Calculated properties

MgAgZn (I4mm), on the lattice of MgRhZn
functional: SCAN+rVV10
calculated band gap: 0.0 eV

Cu2MgSiO4 (C2/m)
functional: DFT-HSE06
elastic Debye temperature: 591.0 K